DFT results

According to r2SCAN + SOC, C30H18F4 (P-1, No. 2) has a valence spin splitting of 0.00 meV, a valence spin splitting coefficient α of 0.00 eV Å, a conduction spin splitting of 0.00 meV and a conduction spin splitting coefficient α of 0.00 eV Å.
At the HSE06 level, RbSeH·H2O (Cmc21, No. 36) shows a calculated least direct gap of 4.09 eV and a calculated band gap with spin-orbit coupling of 4.07 eV.
According to r2SCAN, Nb2Co2Ga (Immm) has a nearest neighbours (Co–Co) of 2.29 Å, a nearest neighbours (Co–Ga) of 2.37 Å and a nearest neighbours (Nb–Co) of 2.55 Å.
At the r2SCAN level, Pd4AgZn15 (P4/mmm, No. 123) shows a mean Bader basin volume (Pd) of 17.6 Å³, a mean Bader basin volume (Ag) of 17.5 Å³ and a mean Bader basin volume (Zn) of 12.9 Å³.
At the r2SCAN level, PtGaSn (F-43m, No. 216) shows a reflectance (450 nm) of 55 %, a reflectance (550 nm) of 48 %, a reflectance (633 nm) of 53 % and a reflectance (650 nm) of 56 %.
According to r2SCAN, Ta3Mn8Si (P3m1, No. 156) has a states at the Fermi level per eV per atom of its element (Ta 5d) of 0.72, a states at the Fermi level per eV per atom of its element (Mn 3d) of 0.66 and a states at the Fermi level per eV per atom of its element (Si 3p) of 0.15.
At the r2SCAN level, ordered HfGa0.5Al1.5 (R-3m, No. 166) shows a reflectance (450 nm) of 58 %, a reflectance (550 nm) of 56 %, a reflectance (633 nm) of 59 % and a reflectance (650 nm) of 59 %.
At the r2SCAN level, CuCoTiS4 (Imma) shows a mean Bader basin volume (Cu) of 13.2 Å³, a mean Bader basin volume (Co) of 9.5 Å³, a mean Bader basin volume (Ti) of 8.7 Å³ and a mean Bader basin volume (S) of 21.1 Å³.
At the r2SCAN+rVV10 level, MgMnGa4Se8 (C2) shows a largest spin moment within a sphere of 4.28 μB.
According to r2SCAN+rVV10, C18H22N4O4 (P-1, No. 2) has an electron effective mass of 4.90 m_e.
According to r2SCAN, NdOsH5 (Cmcm, No. 63) has a volume of 9.4 Å³/atom.
At the r2SCAN level, Zr2Co15Ni2 (R-3m) shows an electrons per atom (filled shells, Zr 4d) of 3.1, a band centre from the Fermi level (filled shells, Zr 4d) of -2.80 eV, an electrons per atom (filled shells, Co 3d) of 7.8, a band centre from the Fermi level (filled shells, Co 3d) of -2.96 eV, an electrons per atom (filled shells, Ni 3d) of 8.8 and a band centre from the Fermi level (filled shells, Ni 3d) of -2.18 eV.